DFT results

formula, case, method, remark, result
InGaZnO4 in a low-density amorphous state at 4.75 g/cm³, "Ga atom (neighbours O at 1.82, 1.82, 1.84 and 1.85 Å; nearest metal In at 2.79 Å), defect-free, melt-quenched sample 2", r2SCAN, not checked against measurements; a learned potential made the glass, "Ga 1s binding energy shift without final-state effects, relative to the Ga average in the defect-free film -0.54 eV"
Ga2O3 (amorphous), "Ga atom (bonded to 4 O; to 5 O without the defect; 2.44 Å from the defect) at an O vacancy (charge +2; the missing O was bonded to 3 Ga; nearest metals Ga at 1.8 Å, Ga at 2.2 Å, Ga at 2.4 Å, Ga at 2.4 Å and Ga at 3.2 Å)", r2SCAN, "not checked against measurements; a learned potential made the glass; includes a lasting rearrangement of the glass; without the cell's charged background, about 0.2 eV higher per unit of positive charge; with the core hole its sign may differ", "Ga 1s binding energy shift without final-state effects, relative to the Ga average in the defect-free film -0.08 eV; change in the atom's initial-state Ga 1s binding energy on introducing the defect 0.12 eV"